DFT results

Within LDA, Fe3MnPtNi(110) surface in P4mm (thickness t = 3.6 Å) is found to have a vacuum work function of 4.6 eV.